Simulation summary

[r2SCAN] stannite-type Cu2ZnSiS4, non-spin-polarized: density ρ = 4.05 g cm⁻³, atomization energy per atom = 3.89 eV/atom [observed: Cu2ZnSiS4 (orthorhombic wurtz-stannite, Pmn21): density = 3.97 g/cm³ (calculated from X-ray cell)]
[r2SCAN+U+rVV10] SrNiTeO6 in P312: density ρ = 5.23 g cm⁻³, signed distance to the hull of all other phases (positive above) = 12 meV atom⁻¹
[r2SCAN] Ta2Ir3B5 in C2/m: density ρ = 15.61 g cm⁻³, signed distance to the hull of all other phases (positive above) = 274 meV atom⁻¹, atomization energy per atom = 7.14 eV/atom, density of states at the Fermi level = 0.36 per eV per atom
[r2SCAN] Y2PdGa in P21/m: density ρ = 6.37 g cm⁻³, signed distance to the hull of all other phases (positive above) = 45 meV atom⁻¹, atomization energy per atom = 4.59 eV/atom, density of states at the Fermi level = 0.62 per eV per atom